GeSi3 (space group #156), +2.4% equibiaxial strain in (0001), other strain components zero by Tersoff (force field) -> softest optical mode frequency at q = 0 (negative if unstable) 140.6 cm^-1
HfZrN2 (space group P4/mmm), -1% uniaxial strain along [100] by r²SCAN -> softest optical mode frequency at q = 0 (negative if unstable) 176.2 cm^-1
B2 TiRu, uniaxially strained by +2.4% along [110], zero transverse strain by r²SCAN -> softest optical mode frequency at q = 0 (negative if unstable) 211.5 cm^-1
LiCaMg2 (space group #123), under biaxial strain of +2.4% in the (001) plane by MACE-MPA-0 (machine-learned potential) -> softest optical mode frequency at q = 0 (negative if unstable) 134.4 cm^-1